Computed values

| Formula | Space group | Case | Theory | Remark | Result |
|---|---|---|---|---|---|
| Sn2Ge5Si9 | P1 | - | WC | - | theoretical energy separation between the highest filled and lowest empty states 0.131 eV |
| Sr₆S₅Se | C2/m | point defect Lu(Sr) (site 1 of 2), 1 in every 24 substituted | HSE06 | - | theoretical energy separation between the highest filled and lowest empty states 0.000 eV |
| SnPt₂SSe₅ | P3m1 | point defect V(S)×, periodic cell with 36 atoms | HSE06+D3(BJ) | - | theoretical energy separation between the highest filled and lowest empty states 0.000 eV |
| Ga2AsSb | P1 | neutral Sb vacancy (site 1 of 4), 48-atom cell | r2SCAN+D3(BJ) | - | theoretical energy separation between the highest filled and lowest empty states 0.000 eV |
| SrCa₂PbTe₄ | P2/m | point defect Hᵢ×, periodic cell with 32 atoms | HSE12s | - | theoretical energy separation between the highest filled and lowest empty states 0.975 eV; net spin magnetisation per cell 1 μ_B; maximum local spin moment 0.260 μ_B |
| Ca₄AuAgN₂ | Pm | point defect V(Ag)×, periodic cell with 32 atoms | sX-LDA | - | theoretical energy separation between the highest filled and lowest empty states 0.000 eV |
| VAl₂Cl₈ | C2/c | point defect v(Al)×, periodic cell with 44 atoms | LDA | - | theoretical energy separation between the highest filled and lowest empty states 0.000 eV |
| Sc2V2O7 | C2/m | S substituting for O (2-fold site), 14.3% S | HSE06 | - | theoretical energy separation between the highest filled and lowest empty states 1.239 eV; net spin magnetisation per cell 2 μ_B; maximum local spin moment 0.920 μ_B |
| Hg₅S₂Te₃ | I4̄m2 | - | PBEsol | doubtful: it relaxed to a cell whose proportions differ from the given one's by over 8% | theoretical energy separation between the highest filled and lowest empty states 0.000 eV |
| As₂Te₃ | P1̄ | point defect S(As), 1 in every 14 substituted | LDA | - | theoretical energy separation between the highest filled and lowest empty states 0.000 eV |
| CsNaPbF₆ | P312 | point defect Hᵢ×, periodic cell with 27 atoms | evGW0@r2SCAN | - | theoretical energy separation between the highest filled and lowest empty states 4.237 eV |
| In₇NAs₆ | R3m | point defect V(In)× (site 1 of 7), periodic cell with 42 atoms | HSE06 | doubtful: a hybrid seldom loses a moment, so this one has probably kept a false state from its start | theoretical energy separation between the highest filled and lowest empty states 0.000 eV; net spin magnetisation per cell 0.000 μ_B; maximum local spin moment 0.708 μ_B |
| MgCd6ZnSe8 | I-4m2 | As substituting for Se (next to 3 Cd and 1 Mg), 1 in 16 | PBEsol | - | theoretical energy separation between the highest filled and lowest empty states 0.000 eV |
| Ga₄B₂As₃Sb₃ | P3m1 | - | PBEsol | - | theoretical energy separation between the highest filled and lowest empty states 0.000 eV |
| Mo₂S₃Se | R3m | point defect V(Mo)× (site 2 of 4), periodic cell with 36 atoms | r2SCAN+D3(BJ) | - | theoretical energy separation between the highest filled and lowest empty states 0.000 eV |
| ZrSSe | Pm | Ta substituting for Zr (next to 4 S and 2 Se), 1 in 8 | PBEsol | doubtful: the moment doesn't fit the electron count, so bands are partly filled on this k-mesh | theoretical energy separation between the highest filled and lowest empty states 0.000 eV |
| BeZnI4 | I222 | Cu substituting for Zn, 1 in 8 | DD-RSH-CAM | - | theoretical energy separation between the highest filled and lowest empty states 4.756 eV; net spin magnetisation per cell 1 μ_B; maximum local spin moment 0.838 μ_B |
| Ba₅Co₅O₁₄ | P3̄m1 | point defect S(O) (site 1 of 3), 1 in every 14 substituted | HSE06 | - | theoretical energy separation between the highest filled and lowest empty states 1.835 eV; net spin magnetisation per cell 11 μ_B; maximum local spin moment 3.092 μ_B |
| NaLa₂RuO₆ | P2₁/c | point defect Sr(La), 1 in every 8 substituted | HSE06 | not the ground state | theoretical energy separation between the highest filled and lowest empty states 1.053 eV; net spin magnetisation per cell 11 μ_B; maximum local spin moment 1.828 μ_B |
| ScSbSe₂Te | P1 | point defect Cl(Te) (next to 2 Sb and 1 Sc), 1 in every 6 substituted | HSE06+D3(BJ) | - | theoretical energy separation between the highest filled and lowest empty states 0.000 eV |
| tetragonal GeO₂ | - | point defect Rh(Ge), 1 in every 16 substituted | r2SCAN0 | - | theoretical energy separation between the highest filled and lowest empty states 3.024 eV; net spin magnetisation per cell 1 μ_B; maximum local spin moment 0.645 μ_B |
| GaB₅P₆ | P1 | point defect Si(B) (site 3 of 5), 1 in every 10 substituted | LDA | - | theoretical energy separation between the highest filled and lowest empty states 0.000 eV |
| GeAs₂Te₄ | R3̄m | - | LDA | - | theoretical energy separation between the highest filled and lowest empty states 0.182 eV |
| Ag2CdSnS4 | I-42m | - | LDA | - | theoretical energy separation between the highest filled and lowest empty states 0.093 eV |
| Cd₈Se₅Te₃ | P3m1 | point defect V(Te)× (site 1 of 3), periodic cell with 48 atoms | N12 | - | theoretical energy separation between the highest filled and lowest empty states 0.176 eV |
| In₃Ga₅As₇Sb | P1 | - | MS0 | - | theoretical energy separation between the highest filled and lowest empty states 0.000 eV |
| hexagonal WSi2 | P6222 | Zr substituting for W, 11.1% Zr | r2SCAN+rVV10 | - | theoretical energy separation between the highest filled and lowest empty states 0.000 eV |
| hexagonal LiO | P63/mmc | Ti substituting for Li (site 2 of 2), 1 in 16 | DD-RSH-CAM | - | theoretical energy separation between the highest filled and lowest empty states 3.795 eV; net spin magnetisation per cell 3 μ_B; maximum local spin moment 0.504 μ_B |
| PdSe₂O₅ | C2/c | point defect Ag(Pd), 1 in every 4 substituted | HSE06 | - | theoretical energy separation between the highest filled and lowest empty states 1.828 eV; net spin magnetisation per cell 1 μ_B; maximum local spin moment 0.484 μ_B |
| In₂Ga₄P₃Sb₃ | P3m1 | point defect V(In)× (next to 3 P and 1 Sb), periodic cell with 48 atoms | HISS | doubtful: the moment doesn't fit the electron count, so bands are partly filled on this k-mesh | theoretical energy separation between the highest filled and lowest empty states 0.000 eV; net spin magnetisation per cell 1.5 μ_B; maximum local spin moment 0.244 μ_B |
| Sn7SiGe8 | P1 | neutral Si-on-Sn antisite (site 1 of 7), 32-atom cell | SG4 | - | theoretical energy separation between the highest filled and lowest empty states 0.000 eV |
| Sr₉Sn₃O₂ | P3̄m1 | - | PBEsol | - | theoretical energy separation between the highest filled and lowest empty states 0.000 eV |